DFT results

## SrCdNbN3 (No. 9)
HSE06 results
calculated band gap: 3.09 eV

## Na2Li2PdH4 (No. 139)
r2SCAN results
phonon-limited resistivity at 300 K along the best direction: 21.60 μΩ cm
ratio of the highest to the lowest resistivity by direction: 456.35
phonon-limited resistivity at 77 K by Ziman's formula in r2SCAN: 3.44 μΩ cm
rise of the phonon-limited resistivity with temperature at 300 K in r2SCAN: 0.494 % per K
Drude lifetime of the electrons at 300 K in r2SCAN: 33.3 fs
plasma energy in r2SCAN: 2.13 eV

## Li11Cu7Sb2 (No. 164)
r2SCAN results
magnetic moment: 0.00 μB/atom

## Sr2LaTe3 (No. 139)
r2SCAN results
density: 5.34 g/cm³
energy above competing phases: 32 meV/atom
cohesive energy: 4.33 eV/atom
states at Fermi level: 0.34 per eV per atom